DFT results

* Si6GeCSn4 (C2): WC density of states within about 0.4 eV of the Fermi energy 0.138 states/eV per atom
* SrAgGe3 (Fmm2): r2SCAN+SOC density of states within about 0.4 eV of the Fermi energy 0.261 states/eV per atom
* YLuH4 (P4/nmm), 2 + 2 superlattice: r2SCAN density of states within about 0.4 eV of the Fermi energy 0.194 states/eV per atom
* Ta3Sn (Pm-3n): r2SCAN+D3(BJ)+SOC density of states within about 0.4 eV of the Fermi energy 0.962 states/eV per atom
* Y10CuAu (I4/mmm), keeping the La10CuAu lattice: HSE06 density of states within about 0.4 eV of the Fermi energy 1.303 states/eV per atom
* Y6SbAs3Se2 (C2): r2SCAN+SOC density of states within about 0.4 eV of the Fermi energy 0.287 states/eV per atom
* Ta3Nb3Mo2WMn3 (Imm2): r2SCAN-L density of states within about 0.4 eV of the Fermi energy 0.670 states/eV per atom
* LaPdZnGa2 (F222): PBEsol density of states within about 0.4 eV of the Fermi energy 0.630 states/eV per atom
* Nb3W3Mo3Mn2Fe (Imm2): rVV10 density of states within about 0.4 eV of the Fermi energy 0.689 states/eV per atom, electron spin polarization in an energy window around E_F 16.57 %, highest spin moment of any atom 1.069 Bohr magnetons
* BaIn2 (Imma): HSE03 (remark: doubtful: the average over energy may be far from the value at the Fermi level itself, and can even change the other way) density of states within about 0.4 eV of the Fermi energy 0.253 states/eV per atom
* Ti3MoS2Se6 (Pmm2): rVV10 density of states within about 0.4 eV of the Fermi energy 0.515 states/eV per atom, Voigt–Reuss–Hill shear modulus 18.13 GPa, Hill-averaged Young's modulus 47.98 GPa, frequency of the highest optical mode at Γ in the computed cell 359.5 1/cm, VRH Poisson's ratio 0.323
* SrPdPt3Ag (R3m): r2SCAN density of states within about 0.4 eV of the Fermi energy 0.540 states/eV per atom, frequency of the highest optical mode at Γ in the computed cell 237.1 1/cm, mixing energy relative to SrPd4Ag and SrPt4Ag in the F-43m structure -4.373 meV/atom